Simulation summary

W4CrFePtCu (space group P4/nmm) was studied in DFT (r2SCAN), where its volume equals 15 Å³ per atom.

Within DFT (r2SCAN), Mn4Fe5 intermetallic (space group P-3m1) is found to have a volume of 12 Å³ per atom.

Within r2SCAN+U, NiZr2O5 (space group P21/c) is found to have a volume of 11 Å³ per atom.

Ga2TeF4 (space group Pc) was studied in r2SCAN+rVV10, where its volume equals 16 Å³ per atom.

Within r2SCAN+rVV10, CdOI2 (space group Pc) is found to have a volume of 28 Å³ per atom.

Within DFT (r2SCAN), Ti2Mn3Co intermetallic (space group P63/mmc) is found to have a volume of 14 Å³ per atom.

Within r2SCAN+rVV10, Sc4Ge4NO2F27 (space group Pm) is found to have a volume of 15 Å³ per atom.

Ni2Sb2Se5 (space group I4/mmm) was studied in r2SCAN+rVV10, where its volume equals 21 Å³ per atom.

the promethium thallium carbide Pm3TlC (space group Pm-3m) was studied in r2SCAN+rVV10, where its volume equals 26 Å³ per atom.

BiMn2O6 (space group P-31m) was studied in r2SCAN+U, where its volume equals 11 Å³ per atom.

Within DFT (r2SCAN), BaMo2O6 (space group P4/mmm) is found to have a volume of 13 Å³ per atom.

the copper tantalum oxide Cu3TaO4 (space group I-42m) was studied in DFT (r2SCAN), where its volume equals 12 Å³ per atom.